Simulation summary

[PBEsol] Rh3Ga in Pm-3m, No. 221: C44 = 116.0 GPa, isotropic Poisson ratio (VRH) = 0.385
[PET-MAD-S 1.6 (machine-learned potential)] Pd2InS3 in P-3m1, No. 164, substitutional carbon impurity at the sulfur site, site fraction 1/18: substitutional energy = 3.89 eV
[PBEsol] YIn6, (100) film, about 10 Å thick, with Ga for the outermost In: E_vac − EF = 4.03 eV
[PET-MAD-S 1.6 (machine-learned potential)] Sc3HfSn2C2 in P3m1, No. 156: C44 = 66.20 GPa, isotropic Poisson ratio (VRH) = 0.207, polycrystalline longitudinal elastic wave velocity vl = 5.263 km/s, transverse acoustic velocity vT in polycrystalline form = 3.198 km/s, Debye temperature from elastic wave velocities = 402.3 K
[HSE06] SrRuPF in P4/nmm, (100) surface, 14.0 Å film (remark: doubtful: it includes the strain energy of another functional's geometry): surface energy per unit area = 1.28 J/m2
[LDA] Pt3Ag4 in R3, No. 146: D(E) averaged from about 0.4 eV below to about 0.4 eV above EF = 0.679 states/eV per atom
[HSEsol] PtNi8 in I4/mmm, No. 139: D(E) averaged from about 0.2 eV below to about 0.2 eV above EF = 0.355 states/eV per atom, spin polarisation in the vicinity of the Fermi level = -38.57 %, largest local spin magnetic moment μ_spin = 1.059 μB
[PBEsol] TiVO3 in P21/m, No. 11: net magnetic moment μ = 0.06 μ_B/atom